Computed values

Crystal & Space group & Case & Theory & Remark & Result \\
\hline
amorphous SiO$_2$ bearing 2.1 trimethylsiloxy groups and 2.1 OH groups per nm² & - & etch step (*O)3Si(OSi(CH3)3) + HF(g) → (*O)3SiF + Si(CH3)3(OH)(g) (HF replacing OSi(CH3)3), Si center with Si-O distances of 1.59, 1.61, 1.65 and 1.65 Å before reaction, 1.59 Å bond cleaved, 1.45 nm² simulation cell & RPBE//r2SCAN+rVV10 & not checked against measurements; one patch of a glass that a learned potential made; one site of one small amorphous model & energy of adsorption before reaction (negative = favourable) -0.15 eV; net energy change from isolated reactants to isolated products -0.76 eV; reaction energy ΔE$_r$ (free reactants to adsorbed products, desorption excluded) -0.60 eV; E$_{des}$ of the gaseous product -0.16 eV \\
a-InGaZnO$_4$ cooled at a rate of 3 × 10¹² K/s & - & O atom (bonded to 2 In and 1 Ga; 2.68 Å from the defect) at interstitial H (charge -1; as a hydroxyl; nearest metals Ga at 2.4 Å, Zn at 2.6 Å, Ga at 2.6 Å, In at 2.7 Å and In at 2.9 Å) & r2SCAN & such values missed their lab check; a learned potential made the glass; metals trap two of the electrons, and in HSE06 such forms are almost never as stable as charge +1; includes a lasting rearrangement of the glass & NQCC C_Q for ¹⁷O 5.29 MHz; quadrupolar asymmetry parameter η$_Q$ 0.32 \\
gaseous Li(dmae) & - & name: (2-dimethylaminoethoxo)lithium & CCSD(T)//ωB97X-D3(BJ) & not checked against measurements & vertical ionization energy 7.77 eV; adiabatic ionisation potential (AIP) 7.40 eV \\
H-passivated Si(110) with a single H bonded to every outermost Si atom & - & reaction SnCl4 → SnCl3* + Cl* (opening one of the surface's Si-Si bonds), cell footprint 1.25 nm² & HSE06-D3(BJ)//r2SCAN+rVV10 & not checked against measurements & energy change of reaction from isolated reactants to adsorbed products 0.16 eV \\
transition state of the gas-phase oxidative addition Pt(acac)2 + H2O → PtH(acac)2(OH) & - & singlet path; acac: acetylacetonate & ωB97X-D3(BJ) & - & O···H separation in the bond undergoing cleavage 1.39 Å; Mayer bond index of the breaking O···H bond 0.36; bond-forming Pt···O distance 2.03 Å; Mayer bond order between the bond-forming Pt and O atoms 0.67; bond-forming Pt···H distance 1.59 Å; Mayer bond order between the bond-forming Pt and H atoms 0.64 \\
non-crystalline Ga-Zn oxide of metal composition Ga:Zn = 1:5 & - & O atom (bonded to 1 Ga and 2 Zn; 2.99 Å from the defect) at an O vacancy holding two H (charge 0; as two H on metals; the missing O was bonded to 4 Zn; nearest metals Zn at 1.7 Å, Zn at 1.8 Å, Zn at 2.8 Å, Zn at 2.9 Å and Zn at 3.7 Å) & r2SCAN & not checked against measurements; a learned potential made the glass; with the core hole its sign may differ & initial-state O 1s core-level shift (CLS) from the mean O binding energy in the defect-free film -0.47 eV; initial-state O 1s core-level binding energy shift relative to the same atom in the defect-free structure -0.08 eV \\
beta-Ga2O3 & C2/m & interstitial C, net spin 1 μB at charge -1 and 0 μB at charge -2 & HISS & the host also self-traps holes; such values missed their lab check & vertical emission energy for radiative capture of a hole by the defect in charge state -2 3.10 eV \\
gaseous Ta(dmamp)2(NtBu)Cl & - & from the crystal with space group P21/c, 4 formula units per primitive cell & rev-vdW-DF2 & - & total dipole moment μ$_{tot}$ 3.99 D; average Ta-Cl bond distance 2.419 Å; average Ta-N bond distance 2.290 Å; average Ta-O bond distance 1.958 Å \\
non-crystalline In-Zn oxide of metal composition In:Zn = 1:3 & - & Zn atom (neighbours O at 1.82, 1.84 and 1.96 Å; nearest metal Zn at 2.68 Å; 2.73 Å from the defect) at an O vacancy (charge +2; the missing O was bonded to 1 In and 3 Zn; nearest metals In at 2.1 Å, Zn at 2.3 Å, Zn at 2.7 Å, Zn at 3.1 Å and Zn at 3.2 Å) & HSE06 ΔSCF on r2SCAN geometries & not checked against measurements; a learned potential made the glass; without the cell's charged background, about 0.2 eV higher per unit of positive charge & Zn 2p core-level shift (CLS) from the mean Zn binding energy in the pristine film 0.65 eV \\
Cu(111) (clean surface) & - & reaction HfCp2Me2 → C12H15Hf* + H* (by C-H scission; HfCp2Me2 = bis(cyclopentadienyl)dimethylhafnium), cell footprint 0.88 nm² & r2SCAN+rVV10 & this method missed its lab check on barriers & E$_{TS}$ − E$_{IS}$, with the adsorbed state as initial state (IS) 1.18 eV; transition-state level, with the zero of energy at the separated reactants 0.25 eV \\
bare Co(0001) slab & - & Al atom (in CH3Al; bonded to C, and to 3 Co of the surface) of reacted AlMe3 (split into CH3Al (on Co) and 2 × CH3 (on Co)), areal coverage of 1.19 per square nanometer & PBEsol ΔSCF on r2SCAN+rVV10 geometries & its lab check passed, but had no case like this; its calibration, in a metal, may not carry over; other products may be lower & aluminum 2p3/2 electron binding energy below the Fermi level after calibration against a single experimental peak 72.53 eV \\
(41-53) twin boundary of WC (WC structure) & - & - & r2SCAN & - & minimum C-C distance 1.50 Å; minimum C-W distance 2.03 Å; minimum W-W distance 2.49 Å \\
titanium monosilicide & Pnma, orthorhombic & randomly located oxygen interstitial defects (O_i), 3.1 defects per 100 lattice sites & r2SCAN on PBEsol geometries & - & electronic density of states at the Fermi energy, N(E$_F$) 0.31 states/(eV atom) \\
Al(NMe2)3 adsorbed on Ru(0001), with a full layer of H in fcc hollows & - & intact molecule, surface coverage 0.99 nm^-2 & r2SCAN+rVV10 & not checked against measurements; counts from the monomer, though the vapour can be largely dimers; a bond of the surface opens & adsorption energy E$_{ads}$ (negative = exothermic) -1.19 eV \\
hexagonal gallium mononitride & - & Na$_{Ga}$, charge 0, spin 1, about Cs symmetry, nucleus: Ga with 4 N at 1.93 to 1.96 Å, 1.96 Å from the atom with the most spin, mean of 2 alike & r2SCAN on HSE06 geometries & - & ⁶⁹Ga quadrupolar coupling constant C$_Q$ 13.7 MHz; net unpaired spin inside the atomic Voronoi polyhedron -0.005 electrons \\
AlN(0001) with 75% of the surface Al atoms terminated by OH and 25% by H$_2$O & - & etch step *Al + *OH + HF(g) → *Al-F + H2O(g) (HF turning OH into H2O), simulation cell with a 1.00 nm² cross-section parallel to the surface & transition-state theory on r2SCAN+rVV10 & not checked against measurements; the polar slab has an unscreened field; the surface is metastable, as it has a lower form & log10 r (r in s⁻¹ per free site) from the gas phase at 1 Torr, 250 °C 4.1; log10 r (r in s⁻¹ per free site) from the gas phase at 1 Torr, 600 °C 3.0 \\
the reaction CH3CH2CHC* → CH3CHCHC* + H* on Ni/Si-terminated NiSi(010) (axes b < a < c) & - & - & RPBE//rev-vdW-DF2 & - & activation energy from the adsorbed reactant 0.82 eV \\
the reaction CH3CCH* → CH3CC* + H* on Al/Rh-terminated RhAl(110) & - & - & harmonic transition-state theory on r2SCAN+rVV10//rev-vdW-DF2 & the same calculation in rev-vdW-DF2 missed its lab check on barriers & log10 k$_{fwd}$ (s⁻¹) at 200 °C 0.3; log10 k$_{fwd}$ (s⁻¹) at 300 °C 2.8; log10 k$_{fwd}$ (s⁻¹) at 400 °C 4.5; log10 of the backward rate constant in site⁻¹ s⁻¹ at 300 °C and unit coverages 5.1; log10 γ at 300 °C, γ = reaction probability per gas-surface collision 0.0 \\
gas-phase dissociative ionization e⁻ + CuH(vtms) → Cu(vtms) + H⁺ + 2 e⁻ & - & vtms: vinyltrimethylsilane & PBE0-D3(BJ)//ωB97X-D3(BJ) & not checked against measurements & thermochemical threshold at 0 K 17.04 eV \\
gas-phase dissociative electron attachment e⁻ + MoMeF → MoMe + F⁻ & - & - & ωB97M-V//ωB97X-D3(BJ) & not checked against measurements & thermochemical threshold at 0 K 1.89 eV \\
isolated neutral P–Cu diatomic system & - & lowest-energy state found, ratio of the interatomic potential to the unscreened nuclear repulsion & scalar-relativistic r2SCAN & not checked against measurements & screening function at an interatomic distance of 0.2 Å 0.265; screening function at an interatomic distance of 0.25 Å 0.207; screening function at an interatomic distance of 0.3 Å 0.163; screening function at an interatomic distance of 0.35 Å 0.128; screening function at an interatomic distance of 0.4 Å 0.101; screening function at an interatomic distance of 0.45 Å 0.0815 \\
clean (001) face of TiSi$_2$ in the C54 structure & - & surface Ti atom (bonded to 8 Si, and to S of the adsorbate; level with the adsorbate-free surface's top heavy atom) beside intact adsorbed thiophene, areal coverage of 0.64 per square nanometer & r2SCAN ΔSCF on r2SCAN+rVV10 geometries & its lab check passed, but had no case like this; the thin slab distorts; the surface is metastable, as it has a lower form; its calibration, in a metal, may not carry over & titanium 2p3/2 electron binding energy below the Fermi level after calibration against a single experimental peak 453.87 eV \\
Co substituting for Al at the Σ5 (310)[001] symmetric tilt grain boundary in CsCl-type RuAl & - & one solute atom per 0.84 nm² & PBEsol & not checked against measurements & solute segregation energy to the energetically preferred site from a substitutional site in bulk RuAl (negative if bound) -0.41 eV \\
vitreous Si$_3$N$_4$ & - & reaction Si-N + H2 → Si-H + H-N of one molecule with one Si-N bond, one representative bond, d(Si–N) = 1.74 Å, forming ∠Si–N–Si = 93° and 145°, attacked Si bound to 4 N, leaving N to 3 Si & PBE0-D3(BJ) on r2SCAN+rVV10 geometries & barely checked against measurements; a learned potential made the glass; other bonds change too; probably about 0.2 eV too low, to judge by coupled cluster on molecules; the attacked bond doesn't fully break & saddle-point energy (isolated molecule + pristine glass taken as zero) 2.23 eV; barrier height from the molecule's lowest-energy configuration adjacent to the bond 1.16 eV \\